According to WC, ordered Sn0.2Si0.8C (space group P3m1) (-3.6% isotropic strain within the (0001) plane) (remark: doubtful: the gap is so narrow that the bands may be crossed or inverted) has a computed energy band gap of 0.12 eV.
At the PET-OMat-S (machine-learned potential) level, W2MoO9 (space group P-3m1) (+3% biaxial (0001) strain at constant perpendicular cell length) shows a strain-induced change in total energy of 35.12 meV per atom and a mean in-plane stress σ_∥ (positive = tensile) of 12.39 GPa.